{"compound": "OH-terminated amorphous SiO2 (4.1 OH nm⁻²)", "system": "reaction O-H* + HfCp2Cl2 → O-Hf(C5H5)Cl2* + CpH (HfCp2Cl2 = dichlorobis(cyclopentadienyl)hafnium) at a full inhibitor layer of (dimethylamino)trimethylsilane (bound by SiMe3(NMe2) + H* → SiC3H9* + C2H7N; 2.8 per nm²), 1.45 nm² cell, gas at 10 Pa", "method": "transition-state theory on optB88-vdW//r²SCAN+rVV10", "remark": "not checked against measurements; a higher saddle may lie on the way; a spectator ligand has slipped on or left its metal; one patch of a glass that a learned potential made; the slab has a lower form; with estimated vibrations", "log10 of the rate constant from the adsorbed state in s⁻¹ at 250 °C": -25.2}
{"compound": "amorphous HfO2 with 6.7 OH per nm²", "system": "reaction [C4H9S]* + HfCp(NMe2)3 → NMe2* + [C4H9S]Hf(C5H5)(NMe2)2 (HfCp(NMe2)3 = (cyclopentadienyl)tris(dimethylamido)hafnium) at a full inhibitor layer of butanethiol (bound by BuSH + OH* → C4H9S* + H2O; 3.3 per nm²), less one molecule per cell,, 1.19 nm² cell, gas at 10 Pa", "method": "transition-state theory on rev-vdW-DF2//r²SCAN+rVV10", "remark": "not checked against measurements; from a constrained structure, not a true saddle; one patch of a glass that a learned potential made; the constraint may raise the top; the products lie above the transition state; with estimated vibrations", "log10 of the rate constant from the adsorbed state in s⁻¹ at 250 °C": -2.8}
{"compound": "amorphous Si3N4 with 4.3 NH2 and 4.3 NH per nm²", "system": "reaction N-H* + Ru(EtCp)(dmpd) → N-Ru(dmpd)* + EtCpH (Ru(EtCp)(dmpd) = (2,4-dimethylpentadienyl)(ethylcyclopentadienyl)ruthenium) at a full inhibitor layer of acetic acid (bound by AcOH + NH2* → C2H3O2* + NH3; 4.3 per nm²), 1.16 nm² cell, gas at 10 Pa", "method": "transition-state theory on ωB97M-V//r²SCAN+rVV10", "remark": "not checked against measurements; a spectator ligand has slipped on or left its metal; its edge-sharing tetrahedra may be unusually reactive; one patch of a glass that a learned potential made; the slab has a lower form; with estimated vibrations", "log10 of the rate constant from the adsorbed state in s⁻¹ at 250 °C": -22.9}
{"compound": "OH-terminated amorphous Al2O3 (7.2 OH nm⁻²)", "system": "reaction Mo(MeCp)(CO)2(NO) → Mo(MeCp)(CO)(NO)* + CO (Mo(MeCp)(CO)2(NO) = dicarbonyl(methylcyclopentadienyl)(nitrosyl)molybdenum) at a full inhibitor layer of bis(dimethylamino)dimethylsilane (bound by SiMe2(NMe2)2 + H* → SiC4H12N* + C2H7N; 1.8 per nm²), 1.11 nm² cell, gas at 10 Pa", "method": "transition-state theory on optB88-vdW//r²SCAN+rVV10", "remark": "not checked against measurements; an unconfirmed saddle; one patch of a glass that a learned potential made; the slab has a lower form; with estimated vibrations", "log10 of the rate constant from the adsorbed state in s⁻¹ at 250 °C": -8.3}
{"compound": "clean (0001) surface of ruthenium", "system": "reaction Ta(NMe2)5 → C10H29N5Ta* + H* (by C-H scission; Ta(NMe2)5 = pentakis(dimethylamido)tantalum) at a full inhibitor layer of acetylacetone (enol) (bound by Hacac → C5H7O2* + ½ H2; 2.5 per nm²), 1.57 nm² cell, gas at 10 Pa", "method": "transition-state theory on rev-vdW-DF2//r²SCAN+rVV10", "remark": "not checked against measurements; with estimated vibrations", "log10 of the rate constant from the adsorbed state in s⁻¹ at 250 °C": -0.6}
{"compound": "bare W(110)", "system": "reaction SiMe2Cl2 → SiC2H6* + Cl* + Cl* (SiMe2Cl2 = dichlorodimethylsilane), 1.13 nm² cell, gas at 10 Pa", "method": "transition-state theory on optB88-vdW//r²SCAN+rVV10", "remark": "r2SCAN+rVV10 missed its lab check on sticking probabilities; with estimated vibrations", "log10 of the rate constant from the adsorbed state in s⁻¹ at 250 °C": 8.0}
{"compound": "pristine TiN(100)", "system": "reaction toluidine → C7H8N* + H* (by N-H scission, with the H going to the surface's N; toluidine = p-toluidine), 1.16 nm² cell, gas at 10 Pa", "method": "transition-state theory on rev-vdW-DF2//r²SCAN+rVV10", "remark": "this method missed its lab check on sticking probabilities; with estimated vibrations", "log10 of the rate constant from the adsorbed state in s⁻¹ at 250 °C": 5.8}
{"compound": "bare Mo(110)", "system": "reaction [C4H9S]* + Ru(EtCp)2 → EtCp* + [C4H9S]Ru(EtCp) (Ru(EtCp)2 = bis(ethylcyclopentadienyl)ruthenium) at a full inhibitor layer of butanethiol (bound by BuSH → C4H9S* + ½ H2; 5.9 per nm²), 1.54 nm² cell, gas at 10 Pa", "method": "transition-state theory on rev-vdW-DF2//r²SCAN+rVV10", "remark": "not checked against measurements; a structure isn't fully relaxed; an inhibitor lifts off the surface, over an unknown barrier; from a constrained structure, not a true saddle; with estimated vibrations", "log10 of the rate constant from the adsorbed state in s⁻¹ at 250 °C": -73.1}
{"compound": "OH-terminated amorphous TiO2 (4.1 groups/nm²) bearing O-Ru(PhEt)(Et-chd·H)* formed from Ru(PhEt)(Et-chd) and O-H*", "system": "reaction Ru(PhEt)(Et-chd·H)* + H2 → RuH(PhEt)* + Et-chd·H2, 1.46 nm² cell, gas at 10 Pa", "method": "transition-state theory on HSE06-D3(BJ)//r²SCAN+rVV10", "remark": "not checked against measurements; a higher saddle may lie on the way; a lower path may exist; one patch of a glass that a learned potential made; the precursor's own reaction is doubtful; the saddle may be that of another motion; with estimated vibrations", "log10 of the rate constant from the adsorbed state in s⁻¹ at 250 °C": -1.1}